trigonal FeInSrF6 (No. 156) / SevenNet-0 (machine-learned potential) / compression modulus: 56 GPa
tetragonal W5V3 (No. 123) / GGA-PBEsol / compression modulus: 277 GPa
tetragonal AuHfSc2 (No. 123) / GGA-PBEsol / compression modulus: 91 GPa
tetragonal Fe2Mn3 (No. 123) / MEAM (force field) / compression modulus: 150 GPa
triclinic Cr2MnS4 (No. 2) / PET-OMat-S (machine-learned potential) (remark: doubtful) / compression modulus: 66 GPa
LaPtGe2Si (I4mm) / HSE / compression modulus: 115 GPa
Ga4PAs2Sb (Pmm2) / GGA-PBEsol / compression modulus: 67 GPa
CuAuIn4 (P4/mmm) / GGA-PBEsol / compression modulus: 71 GPa